First-principles data

[r2SCAN and r2SCAN+rVV10] MoSeS in P-6m2: electronic contribution to the dielectric constant = 12.5, ionic dielectric constant = 0.21, refractive index n = 3.53, double refraction = 1.418, reflectance R (hν < E_g) = 0.312, electronic polarizability volume = 11.0 Å³ per formula unit
[HSE06 hybrid DFT] orthorhombic HgCu₂SiSe₂S₂ in Fmm2: electronic contribution to the dielectric constant = 7.61, refractive index n = 2.76, double refraction = 0.223, reflectance R (hν < E_g) = 0.219, electronic polarizability volume = 27.4 Å³ per formula unit
[HSE06 hybrid DFT] SrBi2O4 in I41: electronic contribution to the dielectric constant = 4.33, refractive index n = 2.08, double refraction = 0.004, reflectance R (hν < E_g) = 0.123, electronic polarizability volume = 16.5 Å³ per formula unit
[PBEsol+U] ziesite (V₂Cu₂O₇): electronic contribution to the dielectric constant = 4.86, ionic dielectric constant = 4.77, refractive index n = 2.20, double refraction = 0.311, reflectance R (hν < E_g) = 0.141, electronic polarizability volume = 19.9 Å³ per formula unit; vs measured: refractive index 2.055 (β, at 589 nm)
[r2SCAN meta-GGA] trigonal V₂ZrBaO₈ in P3̄m1: electronic contribution to the dielectric constant = 3.69, refractive index n = 1.92, double refraction = 0.076, reflectance R (hν < E_g) = 0.099, electronic polarizability volume = 22.6 Å³ per formula unit, highest polar longitudinal optical phonon frequency = 988 cm-1
[HSE06 hybrid DFT] monoclinic CaSiO₃ in P2₁/m: electronic contribution to the dielectric constant = 2.66, refractive index n = 1.63, double refraction = 0.009, reflectance R (hν < E_g) = 0.057, electronic polarizability volume = 5.56 Å³ per formula unit; vs measured: CaSiO3 (wollastonite, P-1): refractive index 1.632 (at 589 nm, single listed value); CaSiO3 (wollastonite, triclinic, P-1): size of the birefringence 0.014 (at 589 nm, natural mineral)
[HSE06 hybrid DFT] orthorhombic Tl₂PbCuN₆O₁₂ in Fmmm: electronic contribution to the dielectric constant = 3.43, refractive index n = 1.85, double refraction = 0.087, reflectance R (hν < E_g) = 0.089, electronic polarizability volume = 32.7 Å³ per formula unit
[HSE06 hybrid DFT] monoclinic Ag₃PO₄ in C2/c: electronic contribution to the dielectric constant = 3.84, refractive index n = 1.96, double refraction = 0.019, reflectance R (hν < E_g) = 0.105, electronic polarizability volume = 12.8 Å³ per formula unit; vs measured: Ag3PO4 (cubic, H2_1 type): refractive index 1.975 (at 589 nm)
[HSE06 hybrid DFT] cubic Gd₂CaO₄ in Fd3̄m: electronic contribution to the dielectric constant = 3.42, refractive index n = 1.85, double refraction = 0.000, reflectance R (hν < E_g) = 0.089, electronic polarizability volume = 12.3 Å³ per formula unit
[r2SCAN meta-GGA] orthorhombic WY₂Ba₃O₉ in Immm (remark: has imaginary modes): electronic contribution to the dielectric constant = 4.31, refractive index n = 2.08, double refraction = 0.001, reflectance R (hν < E_g) = 0.122, electronic polarizability volume = 29.2 Å³ per formula unit, highest polar longitudinal optical phonon frequency = 822 cm-1
[r2SCAN meta-GGA] monoclinic CdSbS₂Br in C2/m: electronic contribution to the dielectric constant = 7.24, ionic dielectric constant = 27.2, refractive index n = 2.69, double refraction = 0.557, reflectance R (hν < E_g) = 0.210, electronic polarizability volume = 20.4 Å³ per formula unit
[HSE06 hybrid DFT] LT-Mo₂ZrO₈: electronic contribution to the dielectric constant = 3.24, refractive index n = 1.80, double refraction = 0.047, reflectance R (hν < E_g) = 0.082, electronic polarizability volume = 20.4 Å³ per formula unit
[r2SCAN meta-GGA] monoclinic HfTeO₅ in C2/c: electronic contribution to the dielectric constant = 4.12, ionic dielectric constant = 11.4, refractive index n = 2.03, double refraction = 0.143, reflectance R (hν < E_g) = 0.115, electronic polarizability volume = 10.6 Å³ per formula unit
[HSE06 hybrid DFT] monoclinic AuAgTeS₃ in P2₁/m: electronic contribution to the dielectric constant = 9.32, refractive index n = 3.05, double refraction = 0.683, reflectance R (hν < E_g) = 0.256, electronic polarizability volume = 24.6 Å³ per formula unit
[HSE06 hybrid DFT] triclinic Fe₂P₂O₇ in P1̄: electronic contribution to the dielectric constant = 2.99, refractive index n = 1.73, double refraction = 0.030, reflectance R (hν < E_g) = 0.071, electronic polarizability volume = 11.7 Å³ per formula unit
[r2SCAN meta-GGA] tetragonal PbS₂ in I4/mcm: electronic contribution to the dielectric constant = 11.8, ionic dielectric constant = 69.4, refractive index n = 3.44, double refraction = 0.158, reflectance R (hν < E_g) = 0.301, electronic polarizability volume = 13.4 Å³ per formula unit
[r2SCAN meta-GGA] triclinic GeAs₂O₇ in P1̄: electronic contribution to the dielectric constant = 3.09, ionic dielectric constant = 4.06, refractive index n = 1.76, double refraction = 0.049, reflectance R (hν < E_g) = 0.075, electronic polarizability volume = 12.7 Å³ per formula unit
[r2SCAN+U and HSE06] orthorhombic Fe₄Nd₂Ba₂O₁₁ in Cmmm: electronic contribution to the dielectric constant = 5.11, ionic dielectric constant = 23.5, refractive index n = 2.26, double refraction = 0.047, reflectance R (hν < E_g) = 0.150, electronic polarizability volume = 33.6 Å³ per formula unit
[r2SCAN meta-GGA] monoclinic TiAg₂CaF₈ in P2/m (remark: has imaginary modes): electronic contribution to the dielectric constant = 2.75, refractive index n = 1.66, double refraction = 0.121, reflectance R (hν < E_g) = 0.061, electronic polarizability volume = 15.9 Å³ per formula unit, highest polar longitudinal optical phonon frequency = 668 cm-1
[HSE06 hybrid DFT] La3AgSnS7 in P63: electronic contribution to the dielectric constant = 6.43, refractive index n = 2.54, double refraction = 0.010, reflectance R (hν < E_g) = 0.189, electronic polarizability volume = 44.3 Å³ per formula unit
[HSE06 hybrid DFT] orthorhombic ZrFeF₆ in Immm: electronic contribution to the dielectric constant = 2.05, refractive index n = 1.43, double refraction = 0.010, reflectance R (hν < E_g) = 0.031, electronic polarizability volume = 8.39 Å³ per formula unit
[HSE06 hybrid DFT] orthorhombic Mo₂CaO₄ in Pnma: electronic contribution to the dielectric constant = 5.52, refractive index n = 2.35, double refraction = 0.320, reflectance R (hν < E_g) = 0.162, electronic polarizability volume = 12.0 Å³ per formula unit
[r2SCAN and HSE06] monoclinic RbEuS₂O₈ in C2/c: electronic contribution to the dielectric constant = 2.61, ionic dielectric constant = 5.95, refractive index n = 1.62, double refraction = 0.126, reflectance R (hν < E_g) = 0.055, electronic polarizability volume = 14.2 Å³ per formula unit
[HSE06 hybrid DFT] rhombohedral GaZn₃B₆PO₁₂ in R3m: electronic contribution to the dielectric constant = 3.38, refractive index n = 1.84, double refraction = 0.019, reflectance R (hν < E_g) = 0.087, electronic polarizability volume = 23.4 Å³ per formula unit
[r2SCAN and PBEsol+U] barium monoferrite (Fe₂BaS₄) (remark: has imaginary modes): electronic contribution to the dielectric constant = 8.38, refractive index n = 2.90, double refraction = 0.627, reflectance R (hν < E_g) = 0.237, electronic polarizability volume = 27.3 Å³ per formula unit, highest polar longitudinal optical phonon frequency = 398 cm-1
[HSE06 hybrid DFT] Ca2MnTiO6 in I4/m: electronic contribution to the dielectric constant = 5.71, refractive index n = 2.39, double refraction = 0.012, reflectance R (hν < E_g) = 0.168, electronic polarizability volume = 15.7 Å³ per formula unit
[r2SCAN+U+rVV10 and HSE06] monoclinic CrXeF₆ in P2₁/c: electronic contribution to the dielectric constant = 2.45, ionic dielectric constant = 2.02, refractive index n = 1.57, double refraction = 0.210, reflectance R (hν < E_g) = 0.049, electronic polarizability volume = 10.2 Å³ per formula unit
[r2SCAN and HSE06] cubic Ti₄CdCu₃O₁₂ in Im3̄: electronic contribution to the dielectric constant = 6.01, ionic dielectric constant = 225, refractive index n = 2.45, double refraction = 0.000, reflectance R (hν < E_g) = 0.177, electronic polarizability volume = 30.1 Å³ per formula unit
[HSE06 hybrid DFT] orthorhombic SnCrAgS₃ in Cmcm: electronic contribution to the dielectric constant = 9.61, refractive index n = 3.10, double refraction = 0.260, reflectance R (hν < E_g) = 0.262, electronic polarizability volume = 22.4 Å³ per formula unit
[r2SCAN meta-GGA] monoclinic Sc₂Se₂S in C2/m: electronic contribution to the dielectric constant = 7.99, ionic dielectric constant = 12.3, refractive index n = 2.83, double refraction = 0.148, reflectance R (hν < E_g) = 0.228, electronic polarizability volume = 19.8 Å³ per formula unit
[r2SCAN+rVV10 and HSE06] triclinic C₁₈H₂₀CuN₄O₆ in P1̄: electronic contribution to the dielectric constant = 2.81, ionic dielectric constant = 0.89, refractive index n = 1.68, double refraction = 0.366, reflectance R (hν < E_g) = 0.064, electronic polarizability volume = 40.8 Å³ per formula unit
[HSE06 hybrid DFT] monoclinic CsC₄O₃SF₉ in P2₁: electronic contribution to the dielectric constant = 2.02, refractive index n = 1.42, double refraction = 0.011, reflectance R (hν < E_g) = 0.030, electronic polarizability volume = 15.3 Å³ per formula unit